rhombohedral Cu2Te3I2 in R-3m
functional: r2SCAN+rVV10
barrier to sliding: 1.94 meV/Å²
barrier to sliding, at the harder gap if there are two: 1.94 meV/Å²